Computed values

HSE06 on r2SCAN geometries run on a-GaZnO (Ga:Zn = 2:1), O atom (bonded to 3 Ga; 2.64 Å from the defect) at an O vacancy holding one H (charge -1; as H on metal; the missing O was bonded to 2 Ga and 2 Zn; nearest metals Ga at 1.8 Å, Zn at 2.1 Å, Zn at 2.1 Å, Ga at 2.4 Å and Ga at 3.3 Å) (remark: such values missed their lab check; a learned potential made the glass; metals trap two of the electrons; includes a lasting rearrangement of the glass) finished: nuclear quadrupole coupling constant C_Q of ¹⁷O = 5.48 MHz